First-principles data

TaRu3Al2 in Cmmm
functional: DFT-HSE06
volume: 14.0 Å³/atom

YMoGa in P4/nmm
functional: SevenNet-l3i5 (machine-learned potential)
remark: doubtful: it relaxed to a cell whose proportions differ from the given one's by over 8%
volume: 20.7 Å³/atom